Calculations on NaCa<sub>2</sub>SbO [P4/mmm, No. 123] with DFT-HSE06 yield a calculated band gap of 1.36 eV.